Simulation summary

* Ru(acac)3 on the B-covered Ru(0001) surface (B coverage 23.9 nm⁻²), 1.59 nm² cell, acac: acetylacetonate: rev-vdW-DF2 (remark: the search may have missed a lower arrangement of the layer) shortest interfacial O–B bond, adsorbate O to surface B 1.49 Å, shortest interfacial C–B bond, adsorbate C to surface B 1.66 Å, max. C-C bond length (adsorbate) 1.51 Å, largest Ru-O bond length inside the adsorbate 2.11 Å, largest C-O bond length inside the adsorbate 1.39 Å, intramolecular Ru–C bond length of the adsorbed species 2.11 Å